| Crystal | Case | Method | Remark | Result |
|---|---|---|---|---|
| gas-phase abstraction pathway from SiH$_2$(CH$_3$)$_2$ + Br to SiH(CH$_3$)$_2$ + HBr | - | PW6B95-D3(BJ)//ωB97X-D3(BJ) | - | reaction enthalpy at 298 K 24.5 kJ/mol |
| the gas-phase reaction SiF2I2 → SiF2I + I | - | PBE0-D3(BJ) | - | reaction enthalpy at 298 K 300.2 kJ/mol; reaction entropy at 298 K and 1 bar 144 J/(mol K) |
| abstraction Al(C$_2$H$_5$)$_3$(g) + CH$_3$(g) → Al(C$_2$H$_4$)(C$_2$H$_5$)$_2$(g) + CH$_4$(g) | - | PBE0-D3(BJ)//ωB97X-D3(BJ) | - | reaction enthalpy at 298 K -82.3 kJ/mol |
| gas-phase reaction Al(CH3)2Cl → Al(CH3)Cl + CH3 | - | optB88-vdW//PBE0-D3(BJ) | not checked against measurements | reaction enthalpy at 298 K 324.6 kJ/mol |
| the gas-phase reaction TaCl4(NHMe) → TaHCl4 + HN=CH2 | - | ωB97M-V//PBE0-D3(BJ) | not checked against measurements | reaction enthalpy at 298 K 216.0 kJ/mol; Gibbs energy of reaction at 298 K and 1 bar 170 kJ/mol; Gibbs energy of reaction at 500 K and 1 bar 138 kJ/mol; Gibbs energy of reaction at 700 K and 1 bar 106 kJ/mol |
| gas-phase ligand-exchange reaction ScBr$_3$ + Si$_2$H$_6$ → ScHBr$_2$ + SiH$_3$SiH$_2$Br | - | PBE0-D3(BJ)//ωB97X-D3(BJ) | not checked against measurements | reaction enthalpy at 298 K 137.6 kJ/mol |
| oxidative addition reaction Co(CO)$_3$ + HCl → CoHCl(CO)$_3$ in the gas phase | - | PW6B95-D3(BJ)//ωB97X-D3(BJ) | the same calculation in ωB97M-V missed its lab check on transition metals' reaction enthalpies; the path may end in a higher isomer of the product | reaction enthalpy at 298 K -56.4 kJ/mol |
| gas-phase reaction Ga(OtBu)3 + NH3 → Ga(NH2)(OtBu)2 + tBuOH | - | CCSD(T)//PBE0-D3(BJ) | not checked against measurements | reaction enthalpy at 298 K 28.9 kJ/mol |
| the gas-phase abstraction Ru(CH3)Cp(CO)2 + OH → Ru(CH2)Cp(CO)2 + H2O | - | r²SCAN-D4//ωB97X-D3(BJ) | the same calculation in ωB97M-V missed its lab check on transition metals' reaction enthalpies | reaction enthalpy at 298 K -81.4 kJ/mol |
| gas-phase ligand-exchange reaction CrO$_2$Cl$_2$ + AlH$_3$ → CrH(O)$_2$Cl + AlH$_2$Cl | - | ωB97M-V//ωB97X-D3(BJ) | not checked against measurements; a species has a lower, rearranged form | reaction enthalpy at 298 K -89.7 kJ/mol; Gibbs energy of reaction at 100 °C and 1 bar -99.0 kJ/mol; Gibbs energy of reaction at 200 °C and 1 bar -101.5 kJ/mol; Gibbs energy of reaction at 300 °C and 1 bar -104.0 kJ/mol; Gibbs energy of reaction at 400 °C and 1 bar -106.4 kJ/mol |
| gas-phase reaction SbH2Et → SbH3 + C2H4 | - | PBE0-D3(BJ) | not checked against measurements | reaction enthalpy at 298 K 115.0 kJ/mol; reaction entropy at 298 K and 1 bar 137 J/(mol K) |
| gas-phase reaction BiH2(SMe) → BiH + MeSH | - | PBE0-D3(BJ) | not checked against measurements; spin-orbit coupling is treated only roughly | reaction enthalpy at 298 K 59.3 kJ/mol; reaction entropy at 298 K and 1 bar 134 J/(mol K) |
| gas-phase reaction CH3CH(CH3)NCHCHNC(CH2)CH3 → CH3C(CH2)NCHCHNH + CH3CHCH2 | - | rev-vdW-DF2//PBE0-D3(BJ) | not checked against measurements | reaction enthalpy at 298 K 95.0 kJ/mol |
| gas-phase abstraction Ru(dmpd)2 + OH → Ru(CH3C(CH2)CHC(CH2)CH2)(dmpd) + H2O | dmpd: 2,4-dimethylpentadienyl | PW6B95-D3(BJ)//ωB97X-D3(BJ) | the same calculation in ωB97M-V missed its lab check on transition metals' reaction enthalpies | reaction enthalpy at 298 K -80.2 kJ/mol |
| the gas-phase addition WO2Cl2 + SiH2Cl2 → WO(SiH2ClO)Cl3 | - | PBE0-D3(BJ)//ωB97X-D3(BJ) | not checked against measurements | reaction enthalpy at 298 K -60.8 kJ/mol |
| gas-phase reaction Al(CH3CH(CH2)CH3)Cl2 → AlCl2 + CH3CH(CH2)CH3 | - | r²SCAN-D4//PBE0-D3(BJ) | not checked against measurements | reaction enthalpy at 298 K 304.9 kJ/mol |